First-principles data

NaGaUCl6 (P-31c, #163) | r2SCAN+U | U-site μ_spin magnitude (incl. SOC) 1.78 Bohr magnetons | net μ_spin (SOC) 1.90 μB per formula unit
RbTl(SO4)2 (R32, #155) | r2SCAN | main component Vzz of the EFG tensor at S -2.79 ×10²¹ V/m² | EFG asymmetry (S) 0.00 | absolute value of the nuclear quadrupole coupling constant of sulfur 4.68 MHz | maximum sulfur nuclear quadrupole resonance (NQR) frequency 2.34 MHz
Sr4InSnN2 (Amm2) | r2SCAN+rVV10 | mean Bader basin volume V_Bader of Sr 20.1 Å3 | mean Bader basin volume V_Bader of In 38.1 Å3 | mean Bader basin volume V_Bader of Sn 42.2 Å3 | mean Bader basin volume V_Bader of N 20.8 Å3
C17H14Cl2N2O2 (P-1, #2) | r2SCAN+SOC | SOC-induced valence-band spin splitting 0.00 meV | valence-band linear Rashba/Dresselhaus spin-splitting coefficient 0.00 eV Å | conduction-band spin splitting 0.00 meV | spin-splitting parameter α of the conduction band 0.00 eV Å
KZnB3O6 (P-1, #2) | r2SCAN | mh* at 8° from [101] 2.3 m0 | hole effective mass at 14° from the normal to the ac plane 4.8 m0 | mh* at 15° from [10−1] 14 m0
Ca8InGa2 (C2/m, #12) | r2SCAN | elastic stiffness C11 48.7 GPa | elastic stiffness C12 12.0 GPa | elastic stiffness C13 13.4 GPa | elastic stiffness C22 59.5 GPa | elastic stiffness C23 19.0 GPa | elastic stiffness C33 51.8 GPa
ScPt4 (Imma, #74) | r2SCAN | Re(ε) at 633 nm -6.4 | dielectric loss factor ε″ at 633 nm wavelength 29
CsPuGeTe3 (P21/m, #11) | r2SCAN+rVV10 shifted to the HSE06 gap | RI (long-wavelength limit) 2.79 | high-frequency dielectric constant 7.77 | n(589 nm) 2.99 | long-wavelength Δn 0.560 | optical birefringence at 589 nm 0.417 | direct absorption onset at α = 1 μm⁻¹ 1.37 eV